Calculated properties

Task: estimate the r²SCAN result for Co5Au2Al6 (space group R-3m).
Answer: mass per unit volume 8.48 g cm⁻³, energy relative to the most stable decomposition products 66 meV/atom, cohesion energy 4.42 eV per atom and total density of states (TDOS) at E_F 0.26 per eV per atom

Task: estimate the r2SCAN+rVV10 result for orthorhombic As4O6 (space group Cmcm).
Answer: mass per unit volume 3.11 g cm⁻³, energy relative to the most stable decomposition products 34 meV/atom and cohesion energy 4.20 eV per atom
In the lab, As4O6 (cubic, Fd-3m) shows a density of 3.865 g/cm³. In the lab, As4O6 (phase not stated) shows a cohesive energy of 4.16 eV per atom (heats of formation).